Computed values

r²SCAN predicts that HfNTiZn (P63mc) has a V/N of 14.3 Å^3/atom.
r²SCAN predicts that Ag2BiY5 (I4/mcm) has a V/N of 27.5 Å^3/atom.
HSE06 gives InN2Y (Pnma) a V/N of 15.8 Å^3/atom.
r²SCAN+U predicts that Bi3O32V16 (P1) has a V/N of 11.4 Å^3/atom.
r²SCAN gives In2SbTi5 (I4/mmm) a V/N of 18.3 Å^3/atom.
r²SCAN+rVV10 gives Ca3NiSn3 (C2/m) a V/N of 25.8 Å^3/atom.
HSE06 gives Hg3SeS2 (Cc) a V/N of 27.1 Å^3/atom.
r²SCAN predicts that Cs2Te2 (Pbam) has a V/N of 45.9 Å^3/atom.